La₄N₂TeSe₂ (C2/m, No. 12); r²SCAN+rVV10; N-site V_zz: -1.02 ×10²¹ V/m²; asymmetry parameter η of the N EFG tensor: 0.34; N quadrupolar coupling constant C_Q (absolute value): 0.502 MHz; highest NQR transition frequency for N: 0.420 MHz; Te-site V_zz: 7.95 ×10²¹ V/m²; asymmetry parameter η of the Te EFG tensor: 0.11